Simulation summary

Compound  Symmetry  Method  Remark  Result
LiCuO2  No. 141  r2SCAN+U  -  mean atomic volume 9.1 Å³ per atom
(201)-oriented SrAl2ThO6 surface  No. 63  r2SCAN  may be polar  surface energy σ 1.85 J m⁻²
(201)-oriented Y4RhSe3 surface  No. 65  r2SCAN  -  electron work function 3.05 eV
Cs2Zr7Ta2C6Bi4  No. 2  r2SCAN  -  mean atomic volume 22.3 Å³ per atom